Task: estimate the HSE06 on r2SCAN geometries result for an O atom (bonded to 4 In; 3.05 Å from the defect) at an O vacancy (charge +2; the missing O was bonded to 2 In and 2 Zn; nearest metals Zn at 2.1 Å, In at 2.3 Å, In at 2.5 Å, Zn at 3.0 Å and Zn at 3.1 Å) in amorphous In-Zn-O with In:Zn = 1:1 (remark: such values missed their lab check; a learned potential made the glass).
Answer: ¹⁷O C_Q -2.01 MHz

Q: What does LAK on r2SCAN geometries give for an O atom (bonded to 2 In and 2 Zn at 1.94 to 2.42 Å) in amorphous In-Ga-Zn oxide (In:Ga:Zn = 5:1:6) (defect-free, quenched sample 3) (remark: such values missed their lab check; a learned potential made the glass)?
A: The ¹⁷O C_Q is -2.56 MHz.

Q: What does LAK on r2SCAN geometries give for an O atom (bonded to 2 In and 1 Ga; 3.10 Å from the defect) at an O vacancy holding two H (charge +2; as one H on metal and a hydroxyl; the missing O was bonded to 1 In, 1 Ga and 2 Zn; nearest metals Ga at 1.8 Å, Zn at 2.1 Å, In at 2.5 Å, Zn at 2.9 Å and Zn at 3.5 Å) in amorphous In-Ga-Zn oxide (In:Ga:Zn = 4:2:3) (remark: such values missed their lab check; a learned potential made the glass)?
A: The ¹⁷O C_Q is 3.70 MHz.

Task: estimate the LAK on r2SCAN geometries result for an O atom (bonded to 2 In and 2 Zn at 1.97 to 2.21 Å) in amorphous InGaZnO4 (cooled at 3 K/ps) (defect-free, quenched sample 8) (remark: such values missed their lab check; a learned potential made the glass).
Answer: ¹⁷O C_Q 1.06 MHz

Task: estimate the HSE06 on r2SCAN geometries result for an O atom (bonded to 1 In and 3 Ga at 1.87 to 2.29 Å) in amorphous In-Ga-O with In:Ga = 1:2 (quenched structure 1, no defects) (remark: such values missed their lab check; a learned potential made the glass).
Answer: ¹⁷O C_Q -3.03 MHz

Task: estimate the LAK on r2SCAN geometries result for an O atom (bonded to 4 In; 2.86 Å from the defect) at an O vacancy holding one H (charge -1; as H on metal; the missing O was bonded to 2 In and 2 Ga; nearest metals Ga at 2.0 Å, In at 2.2 Å, In at 2.4 Å, Ga at 2.5 Å and Ga at 3.3 Å) in amorphous In-Ga-O with In:Ga = 3:1 (remark: such values missed their lab check; a learned potential made the glass; it may ionize in a larger cell; metals trap two of the electrons, and in HSE06 such forms are almost never as stable as charge +1; includes a lasting rearrangement of the glass; the sign means little, as η is near 1).
Answer: ¹⁷O C_Q 0.86 MHz

Q: What does HSE06 on r2SCAN geometries give for an O atom (bonded to 3 In and 1 Ga at 1.87 to 2.41 Å) in amorphous phase of In-Ga-Zn-O with 4:1:1 cation stoichiometry (quenched structure 3, no defects) (remark: such values missed their lab check; a learned potential made the glass)?
A: The ¹⁷O C_Q is 3.57 MHz.

Task: estimate the DFT (r2SCAN) result for an O atom (bonded to 2 In and 1 Zn at 2.06 to 2.08 Å) in amorphous phase of In-Ga-Zn-O with 3:2:1 cation stoichiometry (quenched structure 1, no defects) (remark: such values missed their lab check; a learned potential made the glass).
Answer: ¹⁷O C_Q 4.57 MHz and EFG asymmetry parameter η 0.81

Q: What does HSE06 on r2SCAN geometries give for an O atom (bonded to 2 In and 2 Ga at 1.99 to 2.21 Å) in amorphous phase of In-Ga-Zn-O with 2:1:1 cation stoichiometry (quenched structure 4, no defects) (remark: such values missed their lab check; a learned potential made the glass)?
A: The ¹⁷O C_Q is -1.45 MHz.

Task: estimate the r2SCAN with semicore states result for an O atom (bonded to 4 In at 2.05 to 2.40 Å) in amorphous In-Zn-O with In:Zn = 5:1 (quenched structure 2, no defects) (remark: such values missed their lab check; a learned potential made the glass).
Answer: ¹⁷O C_Q -2.41 MHz

Task: estimate the HSE06 on r2SCAN geometries result for an O atom (bonded to 5 In; to 4 In without the defect; 3.71 Å from the defect) at an O vacancy holding one H (charge +1; as H on metal; the missing O was bonded to 4 In; nearest metals In at 2.0 Å, In at 2.5 Å, In at 2.6 Å, In at 3.0 Å and In at 3.7 Å) in In2O3 in the amorphous state (remark: such values missed their lab check; a learned potential made the glass; the sign means little, as η is near 1).
Answer: ¹⁷O C_Q 1.94 MHz

Task: estimate the HSE06 on r2SCAN geometries result for an O atom (bonded to 3 In; to 3 In and 1 Zn without the defect; 2.29 Å from the defect) at an O vacancy holding two H (charge +2; as one H on metal and a hydroxyl; the missing O was bonded to 2 In and 1 Ga; nearest metals Ga at 1.8 Å, In at 2.2 Å, In at 2.4 Å, Ga at 3.4 Å and Zn at 3.5 Å) in amorphous phase of In-Ga-Zn-O with 3:1:2 cation stoichiometry (remark: such values missed their lab check; a learned potential made the glass).
Answer: ¹⁷O C_Q 5.65 MHz

Q: What does DFT (r2SCAN) give for an O atom (bonded to 1 In and 3 Zn; 3.41 Å from the defect) at an O vacancy (charge 0; the missing O was bonded to 2 In, 1 Ga and 1 Zn; nearest metals Zn at 1.8 Å, In at 1.8 Å, Ga at 2.3 Å, In at 2.6 Å and Zn at 3.3 Å) in amorphous In-Ga-Zn oxide (In:Ga:Zn = 1:3:6) (remark: such values missed their lab check; a learned potential made the glass; it may ionize in a larger cell)?
A: The ¹⁷O C_Q is -2.39 MHz and the EFG asymmetry parameter η is 0.27.

Task: estimate the HSE06 on r2SCAN geometries result for an O atom (bonded to 2 In and 1 Zn; 3.21 Å from the defect) at interstitial H (charge +1; as a hydroxyl; nearest metals Zn at 2.5 Å, Zn at 2.7 Å, Ga at 2.8 Å, In at 2.8 Å and In at 2.9 Å) in amorphous phase of In-Ga-Zn-O with 2:2:1 cation stoichiometry (remark: such values missed their lab check; a learned potential made the glass).
Answer: ¹⁷O C_Q 5.89 MHz

Q: What does LAK on r2SCAN geometries give for an O atom (bonded to 2 Ga and 1 Zn; 2.68 Å from the defect) at an O vacancy holding one H (charge +1; as H on metal; the missing O was bonded to 1 In, 1 Ga and 2 Zn; nearest metals Ga at 1.7 Å, Zn at 2.1 Å, Zn at 2.3 Å, In at 2.8 Å and Ga at 3.5 Å) in amorphous phase of In-Ga-Zn-O with 1:3:2 cation stoichiometry (remark: such values missed their lab check; a learned potential made the glass)?
A: The ¹⁷O C_Q is 4.67 MHz.

Q: What does HSE06 on r2SCAN geometries give for an O atom (bonded to 3 Ga; 3.09 Å from the defect) at interstitial H (charge +1; as a hydroxyl; nearest metals Ga at 2.4 Å, Ga at 2.4 Å, Ga at 2.9 Å, Ga at 3.1 Å and Ga at 3.7 Å) in amorphous Ga-Zn-O with Ga:Zn = 1:1 (remark: such values missed their lab check; a learned potential made the glass)?
A: The ¹⁷O C_Q is 5.94 MHz.

Q: What does DFT (r2SCAN) give for an O atom (bonded to 3 In and 1 Zn; 3.79 Å from the defect) at interstitial H (charge -1; as a hydroxyl; nearest metals Ga at 2.4 Å, In at 2.4 Å, Zn at 2.6 Å, In at 2.8 Å and In at 3.1 Å) in amorphous In-Ga-Zn oxide (In:Ga:Zn = 10:1:1) (remark: such values missed their lab check; a learned potential made the glass; metals trap two of the electrons, and in HSE06 such forms are almost never as stable as charge +1; includes a lasting rearrangement of the glass)?
A: The ¹⁷O C_Q is -0.94 MHz and the EFG asymmetry parameter η is 0.46.

Task: estimate the r2SCAN with semicore states result for an O atom (bonded to 4 Ga at 1.96 to 2.28 Å) in Ga2O3 in the amorphous state (quenched structure 1, no defects) (remark: such values missed their lab check; a learned potential made the glass).
Answer: ¹⁷O C_Q 2.53 MHz

Task: estimate the DFT (r2SCAN) result for an O atom (bonded to 1 Ga and 2 Zn; 3.94 Å from the defect) at an O vacancy holding one H (charge +1; as H on metal; the missing O was bonded to 1 Ga and 2 Zn; nearest metals Ga at 1.9 Å, Zn at 2.0 Å, Zn at 2.6 Å, Zn at 2.8 Å and Zn at 2.9 Å) in amorphous Ga-Zn-O with Ga:Zn = 1:5 (remark: such values missed their lab check; a learned potential made the glass; includes a lasting rearrangement of the glass).
Answer: ¹⁷O C_Q 4.83 MHz and EFG asymmetry parameter η 0.37

Q: What does HSE06 on r2SCAN geometries give for an O atom (bonded to 2 In, 1 Ga and 1 Zn; 3.37 Å from the defect) at interstitial H (charge -1; as H on metal; nearest metals In at 2.0 Å, In at 2.1 Å, In at 2.3 Å, Zn at 2.8 Å and Ga at 3.4 Å) in amorphous phase of In-Ga-Zn-O with 5:1:3 cation stoichiometry (remark: such values missed their lab check; a learned potential made the glass; usually not the lowest form at this charge)?
A: The ¹⁷O C_Q is 3.22 MHz.

Q: What does HSE06 on r2SCAN geometries give for an O atom (bonded to 2 In and 1 Ga; 2.74 Å from the defect) at interstitial H (charge -1; as a hydroxyl; nearest metals Ga at 2.3 Å, In at 2.5 Å, In at 2.7 Å, In at 2.7 Å and In at 2.9 Å) in amorphous In-Ga-O with In:Ga = 1:1 (remark: such values missed their lab check; a learned potential made the glass; metals trap two of the electrons, and in HSE06 such forms are almost never as stable as charge +1)?
A: The ¹⁷O C_Q is 5.93 MHz.

Task: estimate the HSE06 on r2SCAN geometries result for an O atom (bonded to 1 In, 1 Ga and 2 Zn; 2.81 Å from the defect) at an O vacancy holding one H (charge -1; as H on metal; the missing O was bonded to 1 In, 1 Ga and 1 Zn; nearest metals Ga at 1.8 Å, Zn at 2.0 Å, In at 2.5 Å, Zn at 3.0 Å and Zn at 3.3 Å) in amorphous In-Ga-Zn oxide (In:Ga:Zn = 2:1:2) (remark: such values missed their lab check; a learned potential made the glass; it may ionize in a larger cell; metals trap two of the electrons, and in HSE06 such forms are almost never as stable as charge +1; includes a lasting rearrangement of the glass).
Answer: ¹⁷O C_Q -1.78 MHz

Task: estimate the LAK on r2SCAN geometries result for an O atom (bonded to 1 In and 3 Zn at 1.95 to 2.25 Å) in amorphous In-Zn-O with In:Zn = 1:2 (quenched structure 1, no defects) (remark: such values missed their lab check; a learned potential made the glass).
Answer: ¹⁷O C_Q -3.25 MHz